Task: estimate the transition-state theory on ωB97M-V//r2SCAN+rVV10 result for the reaction NH2* + aniline → NHPh* + NH3 on a-Si₃N₄ with an areal density of 4.3 per nm² for NH₂ and 4.3 per nm² for NH (1.16 nm² cell, gas at 10 Pa) (remark: r2SCAN+rVV10 missed its lab check on sticking probabilities; its edge-sharing tetrahedra may be unusually reactive; one patch of a glass that a learned potential made; the slab has a lower form; with estimated vibrations).
Answer: base-10 logarithm of the reverse rate coefficient in s⁻¹ at 250 °C -5.3 and log10 of the reaction probability per surface collision at 250 °C -16.2

Task: estimate the rev-vdW-DF2 result for the band of the Si-H stretch of SiH2 bonded to two Si (the higher in wavenumber of 2 such; one mode per cell) at the reacting site before the step Cl* + H* → HCl(g) (with both atoms from the first of two neighbouring top atoms that aren't dimerised (SiH-Cl and SiH-H); each site atom also has an outer H) on otherwise H-terminated Si(001)-2×1 (2.4 nm² cell).
Answer: ω_harm 2161 cm-1